Relaxed structures from a DFT study of interstitial As at the 30° Shockley partial in Si (Fd-3m)

They can include metastable forms and reference structures, such as a clean host or a free molecule. Learned potentials proposed many of the starting structures, and made any amorphous part.

The defect in the dipole's cell (AsSi576, charge -3), relaxed in r2SCAN:
577
Lattice="20.5541 -18.8822 0.9265 19.5229 18.8822 -0.7957 0 0 15.3992" pbc="T T T"
Si 11.982 9.039 -0.321
Si 27.563 9.816 -0.271
Si 16.487 5.892 -0.157
Si 25.372 6.666 -0.178
Si 25.355 9.015 -0.188
Si 14.22 9.827 -0.213
Si 14.241 12.197 -0.195
Si 16.541 3.535 -0.085
Si 23.209 3.527 -0.065
Si 23.16 5.88 -0.127
Si 18.713 6.67 -0.128
Si 18.695 9.027 -0.146
Si 20.921 9.806 -0.14
Si 20.933 12.162 -0.113
Si 23.155 12.945 -0.136
Si 16.489 12.961 -0.126
Si 16.552 15.321 -0.057
Si 23.195 15.302 -0.069
Si 21.001 2.738 -0.043
Si 18.8 16.107 -0.026
Si 12.383 -0.415 0.15
Si 18.898 -0.402 0.092
Si 25.437 -0.423 0.135
Si 14.551 0.39 0.08
Si 21.1 0.384 0.077
Si 27.586 0.382 0.075
Si 16.835 -3.544 0.219
Si 19.041 -2.755 0.196
Si 12.427 -2.783 0.276
Si 25.71 -2.77 0.273
Si 28.068 -6.675 0.415
Si 10.287 -6.039 0.436
Si 10.288 -3.73 0.439
Si 30.283 -3.45 0.441
Si 30.298 -5.836 0.52
Si 8.047 -6.734 0.553
Si 5.88 -2.778 0.67
Si 32.554 -2.691 0.793
Si 5.965 -0.397 0.848
Si 3.803 0.406 0.936
Si 39.572 -0.409 1.06
Si 37.386 0.398 1.105
Si 32.821 -0.362 1.237
Si 4.074 2.761 1.162
Si 6.34 3.527 1.247
Si 6.381 5.892 1.324
Si 33.112 3.597 1.417
Si 33.127 5.936 1.468
Si 8.628 6.65 1.52
Si 30.902 2.85 1.626
Si 28.694 6.698 1.59
Si 28.683 9.039 1.623
Si 10.869 9.845 1.582
Si 9.198 -0.627 1.718
Si 10.951 2.694 1.679
Si 13.128 5.885 1.677
Si 26.492 5.887 1.735
Si 15.344 9.04 1.725
Si 24.246 9.795 1.746
Si 13.172 3.522 1.762
Si 26.533 3.533 1.786
Si 19.829 5.881 1.806
Si 15.357 6.677 1.752
Si 22.048 6.663 1.798
Si 22.028 9.015 1.782
Si 17.579 9.814 1.775
Si 24.251 12.144 1.771
Si 17.597 12.174 1.801
Si 19.83 12.953 1.821
Si 17.665 2.744 1.863
Si 24.326 2.739 1.863
Si 19.882 3.527 1.871
Si 19.887 15.31 1.891
Si 22.115 16.103 1.879
Si 22.185 -0.41 2.029
Si 28.791 -0.392 1.965
Si 11.254 0.369 2.046
Si 17.792 0.391 2.017
Si 24.36 0.386 2.027
Si 17.972 -16.114 2.084
Si 20.197 -15.321 2.073
Si 20.158 -3.547 2.133
Si 15.724 -2.757 2.143
Si 22.369 -2.762 2.143
Si 15.591 -0.404 2.052
Si 20.244 -12.965 2.15
Si 15.817 -12.165 2.197
Si 22.473 -12.183 2.171
Si 15.818 -9.817 2.23
Si 22.485 -9.825 2.205
Si 18.033 -9.035 2.198
Si 18.007 -6.683 2.192
Si 24.697 -6.686 2.237
Si 13.569 -5.913 2.249
Si 20.221 -5.9 2.186
Si 13.528 -3.56 2.202
Si 26.875 -3.533 2.232
Si 30.872 0.597 2.241
Si 11.382 -9.075 2.343
Si 24.716 -9.047 2.255
Si 26.925 -5.894 2.312
Si 9.174 -2.887 2.33
Si 29.1 -2.716 2.312
Si 29.196 -9.852 2.406
Si 11.373 -6.735 2.372
Si 31.436 -6.658 2.467
Si 6.941 -5.962 2.497
Si 6.966 -3.623 2.544
Si 33.684 -5.891 2.65
Si 33.72 -3.524 2.7
Si 7.271 0.363 2.696
Si 35.999 -2.77 2.799
Si 2.736 -0.41 2.854
Si 0.549 0.397 2.9
Si 36.292 -0.416 3.014
Si 34.123 0.382 3.1
Si 7.488 2.704 3.154
Si 34.202 2.76 3.293
Si 32.021 6.708 3.413
Si 9.755 3.436 3.538
Si 29.79 3.703 3.522
Si 9.754 5.827 3.477
Si 29.781 6.012 3.53
Si 11.984 9.035 3.533
Si 11.986 6.656 3.578
Si 14.221 9.823 3.642
Si 27.577 9.8 3.576
Si 14.309 2.737 3.729
Si 27.645 2.763 3.714
Si 16.482 5.888 3.694
Si 23.167 5.882 3.723
Si 18.709 6.668 3.723
Si 25.382 6.668 3.669
Si 18.694 9.025 3.703
Si 25.361 9.018 3.661
Si 20.921 9.806 3.709
Si 14.24 12.192 3.661
Si 20.939 12.163 3.734
Si 23.164 12.947 3.71
Si 16.486 12.959 3.728
Si 21.007 2.741 3.808
Si 16.533 3.53 3.768
Si 23.217 3.529 3.784
Si 16.542 15.318 3.798
Si 23.219 15.304 3.774
Si 18.787 16.106 3.827
Si 18.916 -0.4 3.948
Si 25.504 -0.402 3.944
Si 21.107 0.388 3.944
Si 27.683 0.396 3.871
Si 21.286 -16.117 3.989
Si 16.885 -15.315 4.032
Si 23.527 -15.323 4.02
Si 19.043 -2.754 4.048
Si 14.44 0.388 3.962
Si 16.917 -12.96 4.104
Si 23.582 -12.964 4.099
Si 19.137 -12.175 4.084
Si 19.144 -9.82 4.119
Si 21.368 -9.038 4.128
Si 21.345 -6.682 4.118
Si 16.898 -5.899 4.118
Si 23.569 -5.902 4.147
Si 16.84 -3.547 4.068
Si 23.51 -3.546 4.085
Si 12.419 -2.778 4.133
Si 25.729 -2.749 4.125
Si 12.231 -0.432 4.055
Si 25.823 -12.189 4.167
Si 12.504 -9.842 4.24
Si 25.844 -9.822 4.192
Si 14.709 -9.037 4.165
Si 14.689 -6.688 4.163
Si 28.082 -9.036 4.305
Si 28.084 -6.657 4.26
Si 10.243 -5.92 4.293
Si 10.228 -3.558 4.304
Si 30.33 -3.448 4.292
Si 8.044 -6.734 4.404
Si 30.322 -5.834 4.356
Si 5.923 -2.796 4.51
Si 32.622 -2.727 4.637
Si 6.153 -0.434 4.633
Si 3.952 0.389 4.734
Si 30.922 0.603 4.708
Si 39.511 -0.408 4.938
Si 32.988 -0.397 5.001
Si 37.319 0.395 4.99
Si 4.097 2.754 4.999
Si 6.358 3.52 5.079
Si 33.132 3.608 5.238
Si 6.392 5.889 5.164
Si 33.137 5.946 5.315
Si 30.929 2.858 5.357
Si 8.635 6.653 5.365
Si 10.87 9.852 5.432
Si 10.923 2.68 5.546
Si 13.118 5.875 5.533
Si 28.691 6.713 5.495
Si 28.683 9.051 5.499
Si 13.155 3.507 5.619
Si 26.535 3.541 5.641
Si 26.491 5.894 5.592
Si 15.351 6.668 5.604
Si 22.049 6.664 5.646
Si 15.343 9.032 5.577
Si 22.027 9.016 5.632
Si 17.579 9.809 5.624
Si 24.244 9.794 5.595
Si 24.246 12.142 5.625
Si 17.603 12.168 5.648
Si 28.98 -0.352 5.723
Si 17.67 2.747 5.711
Si 24.334 2.743 5.716
Si 19.886 3.531 5.721
Si 19.83 5.884 5.656
Si 19.836 12.951 5.666
Si 19.898 15.308 5.73
Si 22.128 16.105 5.716
Si 17.962 -16.117 5.939
Si 20.19 -15.32 5.928
Si 15.616 -0.404 5.864
Si 22.234 -0.404 5.877
Si 17.805 0.394 5.85
Si 24.433 0.39 5.865
Si 20.24 -12.963 6.002
Si 15.824 -12.159 6.044
Si 22.47 -12.175 6.023
Si 18.037 -9.03 6.049
Si 18.011 -6.678 6.045
Si 20.227 -5.895 6.037
Si 20.166 -3.541 5.982
Si 15.727 -2.757 5.986
Si 22.381 -2.756 5.992
Si 11.099 0.349 5.996
Si 15.822 -9.811 6.08
Si 22.489 -9.816 6.055
Si 24.722 -9.034 6.105
Si 24.712 -6.671 6.085
Si 13.574 -5.914 6.092
Si 13.533 -3.562 6.051
Si 26.909 -3.509 6.079
Si 29.147 -2.685 6.148
Si 11.383 -9.073 6.169
Si 11.377 -6.736 6.173
Si 26.945 -5.875 6.16
Si 29.199 -9.847 6.254
Si 31.436 -6.648 6.322
Si 6.933 -5.963 6.349
Si 9.146 -2.875 6.308
Si 6.946 -3.626 6.423
Si 33.684 -5.89 6.509
Si 33.726 -3.523 6.582
Si 2.81 -0.409 6.639
Si 35.995 -2.763 6.66
Si 0.627 0.398 6.69
Si 7.104 0.393 6.651
Si 36.183 -0.399 6.901
Si 9.152 -0.622 6.966
Si 33.978 0.421 7
Si 7.458 2.724 7.024
Si 34.168 2.783 7.146
Si 9.746 5.835 7.331
Si 32.027 6.715 7.262
Si 9.739 3.447 7.395
Si 29.851 3.541 7.364
Si 29.827 5.903 7.377
Si 11.981 6.662 7.431
Si 11.982 9.043 7.385
Si 27.559 9.825 7.425
Si 16.486 5.894 7.545
Si 25.374 6.668 7.521
Si 25.355 9.017 7.511
Si 14.223 9.822 7.491
Si 14.247 12.189 7.512
Si 14.322 2.738 7.575
Si 27.657 2.765 7.562
Si 16.54 3.538 7.617
Si 23.219 3.527 7.635
Si 23.163 5.881 7.574
Si 18.712 6.672 7.573
Si 18.695 9.028 7.555
Si 20.92 9.807 7.561
Si 20.933 12.163 7.588
Si 23.154 12.946 7.563
Si 16.495 12.957 7.573
Si 16.562 15.315 7.642
Si 23.195 15.302 7.63
Si 27.845 0.419 7.672
Si 21.009 2.74 7.657
Si 18.809 16.107 7.668
Si 21.307 -16.116 7.827
Si 18.908 -0.399 7.797
Si 25.628 -0.393 7.763
Si 14.544 0.392 7.784
Si 21.115 0.386 7.784
Si 16.871 -15.318 7.884
Si 23.543 -15.323 7.857
Si 23.59 -12.964 7.94
Si 19.136 -12.175 7.935
Si 16.836 -3.541 7.918
Si 23.525 -3.536 7.93
Si 19.042 -2.753 7.895
Si 12.378 -0.414 7.852
Si 16.913 -12.961 7.956
Si 25.832 -12.192 8.01
Si 19.148 -9.818 7.969
Si 25.849 -9.822 8.039
Si 14.706 -9.036 8.015
Si 21.372 -9.034 7.977
Si 14.682 -6.687 8.015
Si 21.354 -6.677 7.966
Si 16.892 -5.895 7.968
Si 23.58 -5.894 7.996
Si 12.425 -2.781 7.976
Si 25.752 -2.744 7.97
Si 12.491 -9.821 8.091
Si 28.084 -6.651 8.114
Si 10.286 -6.037 8.135
Si 10.286 -3.728 8.139
Si 28.085 -9.032 8.154
Si 30.319 -5.821 8.212
Si 30.325 -3.429 8.156
Si 8.044 -6.727 8.251
Si 5.88 -2.777 8.369
Si 32.609 -2.711 8.513
Si 5.965 -0.396 8.546
Si 3.804 0.407 8.632
Si 39.611 -0.411 8.729
Si 37.439 0.399 8.757
Si 32.877 -0.371 8.935
Si 4.075 2.763 8.86
Si 6.342 3.53 8.945
Si 6.383 5.895 9.023
Si 33.124 3.609 9.114
Si 33.134 5.947 9.168
Si 8.629 6.655 9.219
Si 30.915 2.864 9.33
Si 28.692 6.727 9.293
Si 28.681 9.061 9.321
Si 10.867 9.862 9.285
Si 9.193 -0.626 9.421
Si 10.95 2.695 9.38
Si 13.127 5.886 9.379
Si 26.498 5.897 9.434
Si 15.344 9.04 9.431
Si 24.246 9.796 9.446
Si 13.17 3.523 9.464
Si 26.546 3.545 9.494
Si 19.83 5.883 9.506
Si 15.356 6.678 9.454
Si 22.048 6.663 9.498
Si 22.028 9.016 9.482
Si 17.578 9.815 9.477
Si 24.25 12.145 9.471
Si 17.597 12.175 9.504
Si 19.83 12.955 9.522
Si 17.667 2.745 9.562
Si 24.346 2.742 9.561
Si 19.885 3.528 9.569
Si 19.887 15.312 9.591
Si 22.115 16.105 9.578
Si 22.27 -0.401 9.7
Si 28.85 -0.377 9.68
Si 11.249 0.369 9.748
Si 17.793 0.393 9.714
Si 24.482 0.388 9.681
Si 17.989 -16.115 9.773
Si 20.208 -15.318 9.765
Si 20.25 -12.961 9.846
Si 20.171 -3.538 9.826
Si 15.725 -2.755 9.842
Si 22.386 -2.755 9.834
Si 15.591 -0.402 9.751
Si 15.824 -12.158 9.897
Si 22.478 -12.178 9.868
Si 15.823 -9.81 9.928
Si 22.49 -9.819 9.903
Si 18.038 -9.029 9.896
Si 18.014 -6.676 9.889
Si 24.707 -6.678 9.936
Si 13.571 -5.909 9.949
Si 20.23 -5.892 9.882
Si 13.528 -3.557 9.902
Si 26.891 -3.522 9.935
Si 30.937 0.588 9.907
Si 11.384 -9.066 10.044
Si 24.722 -9.039 9.953
Si 26.936 -5.884 10.015
Si 9.173 -2.887 10.031
Si 29.116 -2.701 10.019
Si 29.197 -9.844 10.106
Si 11.374 -6.728 10.072
Si 31.435 -6.633 10.179
Si 6.939 -5.96 10.197
Si 6.963 -3.621 10.245
Si 33.691 -5.886 10.355
Si 33.735 -3.52 10.437
Si 7.264 0.363 10.399
Si 36.017 -2.767 10.496
Si 2.737 -0.408 10.55
Si 0.551 0.398 10.593
Si 36.403 -0.424 10.665
Si 34.282 0.409 10.706
Si 7.485 2.705 10.854
Si 34.241 2.776 10.974
Si 32.03 6.718 11.115
Si 9.753 3.438 11.238
Si 29.794 3.738 11.204
Si 9.752 5.829 11.176
Si 29.784 6.039 11.223
Si 11.982 9.041 11.233
Si 11.984 6.66 11.278
Si 14.219 9.828 11.344
Si 27.576 9.806 11.279
Si 14.31 2.736 11.428
Si 27.659 2.79 11.425
Si 16.482 5.888 11.394
Si 23.17 5.88 11.42
Si 18.709 6.669 11.423
Si 25.383 6.67 11.368
Si 18.695 9.026 11.404
Si 25.361 9.02 11.36
Si 20.921 9.807 11.409
Si 14.237 12.199 11.369
Si 20.938 12.165 11.436
Si 23.163 12.948 11.411
Si 16.484 12.964 11.431
Si 21.012 2.741 11.502
Si 16.534 3.53 11.467
Si 23.222 3.526 11.479
Si 16.542 15.323 11.505
Si 23.216 15.306 11.476
Si 18.787 16.109 11.529
Si 18.94 -0.398 11.628
Si 21.14 0.387 11.611
Si 27.743 0.43 11.59
Si 21.288 -16.116 11.687
Si 16.913 -15.301 11.721
Si 23.528 -15.323 11.718
Si 19.051 -2.752 11.742
Si 25.555 -0.392 11.654
Si 14.44 0.388 11.66
Si 23.583 -12.964 11.797
Si 16.932 -12.948 11.801
Si 19.148 -12.168 11.781
Si 19.15 -9.813 11.817
Si 21.371 -9.035 11.825
Si 21.348 -6.678 11.814
Si 16.903 -5.894 11.816
Si 23.571 -5.9 11.846
Si 16.846 -3.543 11.765
Si 23.512 -3.541 11.779
Si 12.419 -2.778 11.833
Si 25.73 -2.751 11.825
Si 12.23 -0.432 11.755
Si 25.824 -12.187 11.865
Si 12.509 -9.834 11.939
Si 25.845 -9.82 11.892
Si 14.714 -9.03 11.864
Si 14.693 -6.683 11.861
Si 28.084 -9.028 12.004
Si 28.084 -6.648 11.967
Si 10.244 -5.919 11.994
Si 10.228 -3.558 12.004
Si 30.319 -3.386 12.019
Si 8.043 -6.73 12.105
Si 30.319 -5.79 12.068
Si 5.92 -2.796 12.213
Si 32.621 -2.648 12.34
Si 6.143 -0.434 12.337
Si 31.259 0.752 12.289
Si 3.938 0.389 12.44
Si 33.225 -0.355 12.612
Si 39.52 -0.405 12.638
Si 37.334 0.398 12.687
Si 4.092 2.754 12.701
Si 6.354 3.519 12.779
Si 33.171 3.636 12.927
Si 6.39 5.888 12.864
Si 30.971 2.929 13.018
Si 33.162 5.965 13.013
Si 8.633 6.654 13.064
Si 10.866 9.86 13.13
Si 10.923 2.68 13.245
Si 13.118 5.875 13.23
Si 28.691 6.711 13.196
Si 28.683 9.049 13.198
Si 13.155 3.507 13.317
Si 26.526 3.543 13.349
Si 26.49 5.895 13.292
Si 15.351 6.669 13.303
Si 22.05 6.662 13.343
Si 15.343 9.033 13.277
Si 22.028 9.015 13.33
Si 17.578 9.811 13.324
Si 24.245 9.793 13.295
Si 24.246 12.142 13.325
Si 17.6 12.17 13.349
Si 17.671 2.745 13.408
Si 24.327 2.742 13.416
Si 19.887 3.528 13.416
Si 19.831 5.882 13.353
Si 19.833 12.953 13.368
Si 19.893 15.311 13.434
Si 22.124 16.105 13.419
Si 17.816 0.392 13.535
Si 17.965 -16.115 13.637
Si 20.19 -15.323 13.627
Si 28.606 -0.484 13.609
Si 15.624 -0.404 13.556
Si 22.222 -0.406 13.563
Si 24.414 0.388 13.555
Si 20.236 -12.969 13.701
Si 22.463 -12.188 13.722
Si 15.842 -12.141 13.741
Si 18.044 -9.022 13.748
Si 18.014 -6.673 13.743
Si 20.229 -5.893 13.735
Si 13.535 -3.562 13.75
Si 20.166 -3.54 13.679
Si 15.731 -2.758 13.683
Si 22.379 -2.758 13.688
Si 11.1 0.35 13.696
Si 15.831 -9.799 13.779
Si 22.474 -9.835 13.754
Si 24.701 -9.065 13.805
Si 24.676 -6.713 13.787
Si 13.575 -5.914 13.791
Si 26.835 -3.598 13.779
Si 11.384 -9.075 13.87
Si 11.378 -6.738 13.874
Si 26.896 -5.94 13.867
Si 29.033 -2.761 13.865
Si 29.197 -9.846 13.953
Si 31.427 -6.637 14.025
Si 9.146 -2.875 14.008
Si 6.934 -5.964 14.052
Si 6.946 -3.627 14.124
Si 33.673 -5.864 14.207
Si 33.707 -3.489 14.278
Si 35.985 -2.752 14.363
Si 2.792 -0.407 14.351
As 30.74 -0.13 14.397
Si 0.601 0.396 14.411
Si 7.103 0.392 14.352
Si 36.201 -0.392 14.608
Si 9.153 -0.622 14.664
Si 34.009 0.434 14.718
Si 7.456 2.723 14.724
Si 34.172 2.792 14.848
Si 29.845 3.48 15.045
Si 9.745 5.835 15.029
Si 32.017 6.695 14.958
Si 9.738 3.447 15.094
Si 29.816 5.86 15.066
Si 11.981 6.66 15.127
Si 14.324 2.736 15.273
Si 27.634 2.726 15.259
Si 21.297 -16.118 15.533
Si 16.872 -15.314 15.584
Si 23.536 -15.328 15.561
Si 23.584 -12.97 15.642
Si 19.135 -12.178 15.636
Si 23.497 -3.557 15.636
Si 16.914 -12.959 15.656
Si 25.825 -12.201 15.711
Si 19.143 -9.822 15.67
Si 25.839 -9.835 15.739
Si 14.702 -9.043 15.715
Si 21.365 -9.043 15.678
Si 14.68 -6.693 15.715
Si 21.339 -6.689 15.668
Si 16.89 -5.898 15.668
Si 23.56 -5.912 15.698
Si 12.488 -9.837 15.789
Si 28.075 -9.048 15.855
